Calculated properties

Al2O3/4H-SiC(0001) stack, O atom (bonded to 3 Al at 1.81 to 1.96 Å; 4.8 Å from the defect's centre; 4.0 Å into the amorphous Al2O3 from the interface at the C face (000-1) of 4H-SiC) at an O vacancy (charge 0; 1.8 Å into the amorphous Al2O3 from the interface at the C face (000-1) of 4H-SiC) in a stack | r²SCAN ΔSCF on HSE06 geometries (remark: atoms' shifts narrowly missed their lab check; one small model of the interface) | core-level O 1s binding-energy shift (relative to the mean line inside the amorphous Al2O3 without the defect): 0.01 eV
α-cristobalite SiO2(101) with 4.9 single silanols per nm², band of the umbrella of CH3 bonded to Si (3 modes per cell) at the reacting site before the step O-SiMe3* + SiH2Cl2 → O-SiH2Cl* + SiMe3Cl (earlier: SiMe3(NMe2) binds at O-H and loses NMe2 as HNMe2), 1.6 nm² cell | r²SCAN+rVV10 (remark: not checked against measurements) | infrared intensity (per cell, field normal to the surface): 19 km/mol
zinc-blende gallium monoarsenide (F-43m, #216), vacancy–Cu complex (V_{As}–Cu_{Ga}), charge +1, atom: As with 1 Cu at 2.30 Å and 3 Ga at 2.41 to 2.44 Å, 2.3 Å from the defect | r²SCAN | Bader charge of As (ground state): -0.60 e | change in the Bader charge of As (from the perfect crystal): 0.07 e
RuTi (Pm-3m), F trapped at a vacancy of Ti | RPBE on rescaled r²SCAN geometries (remark: not checked against measurements) | log10 of the vacancies per host atom needed to trap half of the F (100 °C): -30.2 | log10 of the vacancies per host atom needed to trap half of the F (400 °C): -17.1 | log10 of the vacancies per host atom needed to trap half of the F (800 °C): -11.0
VN (P-6m2), Cd on N's site, rich limits set by the pure elements or spontaneous vacancies, ignoring other compounds | r²SCAN (remark: not checked against measurements; a structure wasn't relaxed in its final electronic state) | solution energy (V-rich, Cd from bulk Cd): 10.51 eV | solution energy (N-rich, Cd from bulk Cd): 13.22 eV
a-SiOC (9 at.% C, H-free, Si42C10O64 supercell), reaction Si-O + CH3OH → Si-OCH3 + H-O of one molecule with one Si-O bond, at one 1.68 Å bond picked for a low product, with the attacked Si bonded to 3 O and 1 C, and the leaving O to 2 Si at an angle of 125° to the bond, in the product | r²SCAN+rVV10 (remark: the glass is a bond-switching model) | Bader charge of the attacked Si: 3.14 e | Bader charge of the leaving O: -1.49 e | Bader charge of the molecule's O: -1.40 e | Bader charge of the transferred H: 0.67 e
adsorbed SiHCl2 on the Ni-terminated δ-phase Ni2Si(100) slab (lattice parameters b < a < c) with a preadsorbed Si coverage of 13.4 nm⁻², in-plane cell area 1.05 nm² | rev-vdW-DF2 (remark: the surface itself rearranges) | net Bader charge on the adsorbate: -0.15 e | work function change on adsorption: 0.07 eV | highest harmonic wavenumber of the adsorbate: 2159 cm-1
scission of surface-bound CH3C(C)(O)O into surface-bound CH3C(O)O and a carbon adatom on Ir(100) | RPBE//rev-vdW-DF2 | activation barrier from the adsorbed reactant: 0.35 eV
NbAl3 (niobium trialuminide) (I4/mmm, #139), TiAl3-type (D022) structure, pulled in tension along [001] under a constant hydrostatic pressure of 8 GPa, other stresses allowed to relax, with stress and strain zeroed at the pressurized state | r²SCAN | transverse strain (along [100], at 15% tensile strain): -1.5 % | transverse strain (along [100], at 17.5% tensile strain): -1.6 %
inward-diffusion transition state of N at the Si-terminated tetragonal WSi2(112) surface, N loading 4.8 atoms/nm² (4 per cell), one atom—the most weakly bound—between its preferred sites ≤ 2.15 Å and 2.15–4.3 Å deep, rest of the layer on the surface | rev-vdW-DF2 | vibrational frequency of N in the fixed host (lower of two modes across the path): 569 cm⁻¹ | vibrational frequency of N in the fixed host (higher of two modes across the path): 646 cm⁻¹
amorphous In-Ga-Zn oxide (In:Ga:Zn = 1:3:6), Zn atom (bonded to 4 O; 3.84 Å from the defect) at an O vacancy holding two H (charge +2; as one H on metal and a hydroxyl; the missing O was bonded to 3 In and 1 Zn; nearest metals In at 2.2 Å, In at 2.4 Å, Zn at 2.5 Å, In at 3.1 Å and In at 3.2 Å) | HSE06 on r²SCAN geometries (remark: such values missed their lab check; a learned potential made the glass) | quadrupole coupling C_Q of ⁶⁷Zn: 21.0 MHz
amorphous In-Ga-Zn oxide (In:Ga:Zn = 3:1:1), In atom (bonded to 6 O; 3.15 Å from the defect) at interstitial H (charge -1; as H on metal; nearest metals In at 1.8 Å, In at 1.9 Å, In at 3.1 Å, In at 3.3 Å and Ga at 3.4 Å) | LAK on r²SCAN geometries (remark: such values missed their lab check, which had only other elements; a learned potential made the glass; usually not the lowest form at this charge) | quadrupole coupling C_Q of ¹¹⁵In: -245 MHz
SiO2/Si0.5Ge0.5(001) strained to Si, Si dangling bond (backed by two Si and one Ge, a centre of the Pb family) near the interface, 0.9 Å into the Si0.5Ge0.5 from interface 1, total charge 0, reaction: Si• + HCl → Si-Cl + H | HSE (remark: one path at one site in one model; the released atom ends up bonded, not free; not checked against measurements) | energy of the initial state relative to the neutral dangling bond alone and HCl in the gas: 0.58 eV
Ru (elemental ruthenium) (Fm-3m, #225), constant hydrostatic P = −2 GPa, (111)[11-2] shear, other σij relaxed, stress and strain referenced to the state under P alone | r²SCAN | stiffness of the softest long-wavelength acoustic wave (at 7% shear strain): 128.2 GPa
wurtzite aluminium nitride, N–H complex (N_{i}–H_{i}), charge +1, C1 symmetry, local vibrational mode: the highest of 4, mainly a stretch of N-H | HSE06 at r²SCAN's lattice | harmonic wavenumber: 3228 cm-1
fluorinated ZnO(10-10) surface of wurtzite, 11.9 F per nm², surface Zn atom (bonded to 2 O and 2 F, and to O of the adsorbate; 2.6 Å below the adsorbate-free surface's top heavy atom) beside reacted hexafluoroacetylacetone (enol) (split into C5HF6O2 (on Zn) and H (on O)), coverage 0.75 × 10¹⁴ cm⁻² | PBEsol ΔSCF on r²SCAN+rVV10 geometries (remark: its lab check passed, but had no case like this; the surface is metastable, as it has a lower form; its calibration, in a metal, may not carry over; other products may be lower) | core-level Zn 2p3/2 binding energy (from the vacuum level of the adsorbate-free surface, calibrated to one measured line): 1028.35 eV
zinc-blende SiGe (F-43m), Co on Si's site, an ordered alloy, charge 0, spin 1/2, about C3v symmetry, nucleus: Co with 4 Ge at 2.35 to 2.40 Å, part of the defect and with the most spin | r²SCAN on HSE06 geometries (remark: may be spin-contaminated) | net spin on the atom (in its Voronoi cell): 1.614 electrons
Ge(111) surface with each topmost Ge atom bonded to one H atom, etch step (*Ge)GeHF2 + HF(g) + H2O(g) → *GeH + GeHF3(g) + H2O(g) (HF breaking the last Ge-Ge back bond, with H2O as the proton's relay), simulation cell of 1.25 nm² | HSE06-D3(BJ)//r²SCAN+rVV10 with a ωB97M-V cluster correction (remark: r2SCAN+rVV10 missed its lab check on barriers; a lower path may exist) | activation barrier (from the adsorbed state): 1.99 eV | transition-state energy (relative to the separated reactants): 1.13 eV | reverse barrier (from the adsorbed products): 1.44 eV
atomic Cl adsorbed on Si-terminated tetragonal MoSi2(112) precovered with 3.6 (Cp) per nm², in-plane cell area 1.65 nm² | r²SCAN+rVV10//rev-vdW-DF2 (remark: the same calculation in rev-vdW-DF2 missed its lab check on clean surfaces; the search may have missed a lower arrangement of the layer; the clean surface's cell may differ in width) | change in adsorption energy from the clean surface (positive if weaker): 0.40 eV
water-induced Si–Cl bond scission in the Si(SiH3)3–Cl cluster model of post-halogen-etch Si in aqueous media, microsolvated by 4 additional waters, in pure water, associative channel | B3LYP-D4/C-PCM (remark: this method missed its lab check) | Gibbs energy rise at 25 °C (between the two points that set ωB97M-V's barrier): 40.6 kJ/mol
Mg diffusion along the coincidence interface of Cu(111) with Ti(0001), matched at 4:3 surface cells, rotated by 30°, Ti strained by -0.6% and -0.6% | GGA-PBEsol (remark: the same calculation in r2SCAN missed its lab check; an idealized interface) | energy of the substitutional Mg above the most stable state of Mg there: 0.00 eV | energy of the pair of substitutional Mg and a vacancy on Cu sites above the most stable state of Mg there: 0.55 eV | energy of the Mg interstitial or interstitialcy above the most stable state of Mg there: 0.93 eV
reaction Ta(NH3)Cp2* → TaCp2* + NH3* on N-terminated ε-TaN(10-11) | optB88-vdW//rev-vdW-DF2 (remark: the same calculation in rev-vdW-DF2 missed its lab check) | activation barrier from the adsorbed reactant: 0.62 eV
CoSi2(111) (bare, Si-Co-Si termination), I atom (in HfI3; bonded to Hf) of reacted HfI4 (split into HfI3 (on Co and Si) and I (on Co and Si)), coverage 0.91 × 10¹⁴ cm⁻² | RPBE ΔSCF on r²SCAN+rVV10 geometries (remark: not checked against measurements; other products may be lower) | core-level I 3d5/2 binding-energy shift (relative to I bonded to Hf in gaseous HfI4, after adding the adsorbate-free surface's work function): -2.17 eV
HfO2 (Pca21), N on O's site next to Y on Hf's site, charge +2, at a 3-fold site of O, C1 symmetry, local vibrational mode: the only one | r²SCAN | share of the mode's kinetic energy (on the defect's N): 0.66 | share of the mode's kinetic energy (on an O 1.47 Å from the defect's N): 0.19 | share of the mode's kinetic energy (on an O 1.48 Å from the defect's N): 0.13
all-amorphous ZrO2-on-SiO2 stack, Si atom (bonded to 4 O at 1.57 to 1.73 Å; 2.2 Å from the defect's centre; 1.5 Å into the amorphous SiO2 from the interface) at an O vacancy (charge +2; 3.1 Å into the amorphous SiO2 from the interface) in a stack | r²SCAN ΔSCF on HSE06 geometries (remark: atoms' shifts narrowly missed their lab check; one small model of the interface; the frozen core made Si's shifts 12% too large in test molecules; not converged with the cell's size) | core-level Si 2p binding-energy shift (relative to the same atom without the defect): 0.27 eV
•Si≡Si3 defect near the HfO2/Si(001) interface, 0.7 Å into the Si from interface 2, the lower (001) face of Si against HfO2, total charge -1, reaction: Si-H + H in a bond of the channel → bare Si + H2 | r²SCAN + harmonic transition-state theory (remark: one path at one site in one model; only one step of a longer route, starting from an intermediate; the products have a lower arrangement; only H's modes are counted; no tunnelling; the same calculation in HSE06 missed its lab check) | kinetic isotope effect on the reverse rate, hydrogen over deuterium (at 125 °C): 2.4 | kinetic isotope effect on the reverse rate, hydrogen over deuterium (at 400 °C): 2.2
near-interface Si dangling bond with two O and one Si back-bonds at SiO2 on Si(111), 1.4 Å into the amorphous SiO2 from interface 1, total charge +1, reaction: Si-H + H in a bond of the channel → bare Si + H2 | r²SCAN (remark: one path at one site in one model; the reactants have a lower arrangement; only H's modes are counted; the same calculation in HSE06 missed its lab check) | zero-point correction to the forward barrier (with hydrogen): -0.129 eV | zero-point correction to the forward barrier (with deuterium): -0.091 eV | zero-point correction to the reverse barrier (with hydrogen): -0.087 eV | zero-point correction to the reverse barrier (with deuterium): -0.061 eV | zero-point correction to the reaction energy (with hydrogen): -0.042 eV | zero-point correction to the reaction energy (with deuterium): -0.030 eV
gaseous Te(OMe), name: methoxotellurium | binary-encounter-Bethe (BEB) theory on Hartree-Fock orbitals with an ωB97M-V threshold (remark: this method missed its lab check) | peak total electron-impact ionization cross section: 9.15 Å²
amorphous In-Ga-Zn oxide (In:Ga:Zn = 1:2:1), O atom (bonded to 1 In and 2 Ga; 3.59 Å from the defect) at an O vacancy (charge +2; the missing O was bonded to 1 In, 1 Ga and 1 Zn; nearest metals Zn at 2.4 Å, Ga at 2.8 Å, In at 2.9 Å, Ga at 3.1 Å and Ga at 3.2 Å) | LAK on r²SCAN geometries (remark: such values missed their lab check; a learned potential made the glass; the sign means little, as η is near 1) | quadrupole coupling C_Q of ¹⁷O: -3.54 MHz
GaSb (gallium(III) antimonide) (F-43m, #216), relaxed [111] tensile loading at a fixed hydrostatic pressure of −2 GPa, stress and strain measured from equilibrium at that pressure | r²SCAN | transverse strain (along [1-10], at 13.8% tensile strain): -0.9 % | transverse strain (along [1-10], at 15% tensile strain): -0.9 % | transverse strain (along [1-10], at 15.6% tensile strain): -0.9 % | transverse strain (along [1-10], at 16.2% tensile strain): -0.9 % | transverse strain (along [1-10], at 17.5% tensile strain): -0.8 %
the reaction Co(tmeda)Cl2* → Co(CH3N(CH2)CH2CH2N(CH3)CH3)Cl2* + H* on Co/Si-terminated CoSi(100) precovered with 5.1 CH3 per nm², 1.56 nm² cell, tmeda: tetramethylethylenediamine | optB88-vdW//rev-vdW-DF2 (remark: the same calculation in rev-vdW-DF2 missed its lab check on clean surfaces' barriers; the barrier may be too low, as DFT didn't follow the whole path) | activation barrier from the adsorbed reactant: 1.73 eV | energy of the transition state relative to the gas-phase reactant: -0.44 eV
a-Ga-Zn-O (cation ratio Ga:Zn = 2:1), O atom (bonded to 3 Ga at 1.80 to 1.97 Å), pristine structure from quench run 5 | r²SCAN (remark: such values missed their lab check; a learned potential made the glass) | quadrupole coupling C_Q of ¹⁷O: 5.82 MHz | field-gradient asymmetry η: 0.24